{"compound": "Ba2La4CuPtO10", "space_group": "Cmmm", "method": "HSE06", "calculated minimum vertical gap between the valence and conduction bands [eV]": 3.36, "calculated band gap with SOC [eV]": 3.24}
{"compound": "BaEuMgSb2", "space_group": "Cmc2_1", "method": "r²SCAN+rVV10", "atomic volume [Å³ per atom]": 34}
{"compound": "MgIn4S7", "space_group": "P-3m1", "method": "r²SCAN+rVV10", "atomic volume [Å³ per atom]": 22}
{"compound": "(ClO2)SbF6", "space_group": "P2/c", "method": "r²SCAN+rVV10 shifted to the HSE06 gap", "refractive index along the b axis at 589 nm": 1.53, "n(589 nm) at 7° from the a axis": 1.61, "refractive index at 589 nm nearly normal to the ab plane": 1.72}
{"compound": "Sc4GeSe3", "space_group": "Cmmm", "method": "r2SCAN", "worst-axis ρ_0λ [×10⁻¹⁶ Ω m²]": 17.5}
{"compound": "LaSi2", "space_group": "C2/m", "method": "r2SCAN", "free-carrier plasma energy without interband screening [eV]": 2.53, "lowest of the three principal unscreened plasma energies [eV]": 2.15, "lowest-energy plasmon [eV]": 14.07, "solar absorptance of an opaque sample [%]": 47, "luminous transmittance T_lum for a 10 nm thin film [%]": 29, "hyperbolic bandwidth [eV]": 0.00}
{"compound": "In2Te2Se", "space_group": "Cc", "method": "r²SCAN+rVV10", "V_zz(Se) [×10²¹ V/m²]": -33.2, "quadrupole asymmetry parameter for selenium": 0.30}
{"compound": "InRh3Te5", "space_group": "P2/m", "method": "r2SCAN", "Bader partial charge averaged over In sites [e]": 0.62, "Bader partial charge averaged over Rh sites [e]": -0.33, "Bader partial charge averaged over Te sites [e]": 0.07}
{"compound": "MgCr3O(PO4)3", "space_group": "P2_1/m", "method": "r²SCAN+U", "P–O nearest-neighbor distance [Å]": 1.50, "Cr–O nearest-neighbor distance [Å]": 1.89, "Mg–O nearest-neighbor distance [Å]": 2.03}
{"compound": "Ba3PtSe2", "space_group": "Immm", "method": "r²SCAN+rVV10", "electron density-of-states effective mass [m_e]": 1.4, "N_C (300 K) [per cm³]": 3.9e+19, "ΔE to next CB [eV]": 0.29, "valence-band hole effective mass [m_e]": 0.99, "hole density-of-states effective mass [m_e]": 4.3, "VB effective density of states at 300 K [per cm³]": 2.2e+20}
{"compound": "K2MnSnTe4", "space_group": "I-42m", "method": "r²SCAN+rVV10", "formation energy per atom [eV per atom]": -0.8}
{"compound": "Rh2AuSi", "space_group": "P4/mmm", "method": "r2SCAN", "rhodium 4d occupation number per atom": 8.4, "occupied Rh 4d band center relative to the Fermi level [eV]": -2.85, "gold 5d occupation number per atom": 9.7, "occupied Au 5d band center relative to the Fermi level [eV]": -4.13, "silicon 3p occupation number per atom": 2.6, "occupied Si 3p band center relative to the Fermi level [eV]": -5.20}
{"compound": "SrRhSbO6", "space_group": "P312", "method": "r2SCAN", "electron effective mass [m_e]": 32.00}
{"compound": "TaHSe", "space_group": "P-3m1", "method": "r²SCAN+rVV10", "NN H–H separation [Å]": 1.89, "Ta–H nearest-neighbor distance [Å]": 1.93, "Ta–Se nearest-neighbor distance [Å]": 2.58}
{"compound": "Rb2TlNi3F12", "space_group": "R-3m", "method": "r²SCAN+U", "D(E_F) with spin-orbit interaction [per eV per atom]": 0.02}
{"compound": "CoAlCr4S8", "space_group": "F-43m", "method": "r2SCAN", "modulus of elasticity in shear [GPa]": 43.6, "Young's modulus [GPa]": 114, "negative ratio of transverse to axial strain": 0.30, "mass density [g/cm^3]": 3.72, "hydrostatic bulk modulus [GPa]": 96.6, "universal anisotropy": 0.19}